Computed values

r2SCAN meta-GGA predicts that TiTa2NbO8 [Immm] (remark: doubtful: it includes the strain energy of another functional's geometry) has an enthalpy of formation of -2.97 eV atom⁻¹.

rVV10 predicts that WRe3O12 [Pmm2] (+1.6% uniaxial strain along [100]) has a calculated energy band gap of 0.00 eV.

DFT-LDA gives PbSnHf2O6 [P4/mmm] an enthalpy of formation of -2.90 eV atom⁻¹.

DFT-LDA predicts that MnCoGe [P63/mmc] (+1% biaxial strain in the (0001) plane) has a net magnetization of 1.04 μ_B/atom. In the lab, unstrained MnCoGe (Ni2In type, P63/mmc) shows a saturation moment per atom of 0.92 μB.